[rVV10] SiCl₄ in I4̄3m: volume = 31.7 Å3/atom